At the DFT-r2SCAN level, vacancy-mediated migration of Ti in TaN (tantalum nitride) (P-62m, No. 189) (Ta sublattice, paired with V_Ta, rich limits at the elemental references or the onset of spontaneous vacancy formation, other compounds not considered) (remark: this method missed its lab check; may not be converged with the cell's size; diffusion in real samples may be far faster) shows a Ta-rich activation energy for diffusion via equilibrium vacancies of 6.84 eV and a N-rich activation energy for diffusion via equilibrium vacancies of 4.14 eV.